Compound & Space group & System & Theory & Remark & Result \\
\hline
HfTa$_3$Si$_2$ (110) surface & Fmm2 & t$_{film}$ = 6.6 Å & PET-OMAD-S (machine-learned potential) & - & specific surface energy 2.6 J m⁻² \\
BaCuCrTeS2 & P21/m & - & PBE0 & - & calculated energy band gap 1.8 eV \\
SrTlO$_2$Br (001) surface & P2$_1$/m & t$_{film}$ = 16.4 Å & PET-OMat-S (machine-learned potential) & - & specific surface energy 0.4 J m⁻² \\
La$_2$CoNiN & P4/mmm & - & DFT-HSE06 & - & D(E) averaged from about 0.4 eV below to about 0.4 eV above E$_F$ 0.428 states/eV per atom \\
WMoRu$_5$Co & Amm2 & - & BLYP & - & D(E) averaged from about 0.4 eV below to about 0.4 eV above E$_F$ 0.917 states/eV per atom \\
TiNbRu3Al & Amm2 & (010) surface, 8.6 Å film & DFT-r2SCAN & - & specific surface energy 2.7 J m⁻² \\
ferroelectric lithium niobate & - & Ca$_{\mathrm{Nb}}$ center, 1-in-8 replacement & vdW-DF-C09 & - & total spin magnetic moment of the cell 3 Bohr magnetons; maximum atom-resolved spin moment 0.682 Bohr magnetons \\
ScPd7Ge2 & I4/mmm & - & DFT-r2SCAN & - & a-axis lattice constant 4.013 Å; c 19.99 Å; crystallographic density D$_x$ 9.646 g/cm³; ⟨d$_{NN}$⟩ 2.560 Å; separation of the closest pair of atoms 2.479 Å \\
ScIn$_2$AlN$_4$ & R3m & Ge$_{\mathrm{Al}}$ center, 1-in-4 replacement & DFT-r2SCAN & - & ΔE$_{sub}$ 4.2 eV \\
Ta2MoCrN4 & P-6m2 & (11-20) surface, 5.7 Å film & DFT-PBEsol & doubtful & calculated energy band gap 0.0 eV \\
Ga$_5$AlAs$_5$Sb & Pm & neutral Ga$_{\mathrm{i}}$ center, relative to the pure elements, supercell of 24 atoms & PET-MAD-S 1.6 (machine-learned potential) & - & E$_{form}$ 2.3 eV \\
Au$_5$Ag$_4$Ge (101) surface & P4/mmm & t$_{film}$ = 11.4 Å & r²SCAN+rVV10 & doubtful: it includes the strain energy of another functional's geometry & specific surface energy 1.3 J m⁻² \\